Computed values

We ran r2SCAN on UWN4 (P4/mmm, #123) (remark: doubtful) and found that its formation energy is -0.6 eV per atom.
We ran LDA on WMoO6 (P3m1, #156) (remark: doubtful: it includes the strain energy of another functional's geometry) and found that its formation energy is -2.4 eV per atom.
When YAlI (P-3m1, #164) is calculated with r2SCAN+D3(BJ), the formation energy is -1.2 eV per atom.
We ran RPA@PBEsol on Co3Ni2Cu (P3m1, #156) (remark: doubtful: it includes the strain energy of another functional's geometry) and found that its formation energy is 0.0 eV per atom.